DFT results

We ran BEEF-vdW on rev-vdW-DF2 geometries on an ordered monolayer of the carboxylic acid C5H10O2 (R-COOH → RCOO* + ½ H2, R = butyl) on bare Cu(100) substrate (5.26 molecules/nm², 2 per cell) (remark: not checked against measurements) and found that its SAM formation energy per molecule vs the unfunctionalized surface and gas-phase precursor (negative if exothermic) is -0.81 eV and its Φ$_{bare}$ is 4.74 eV.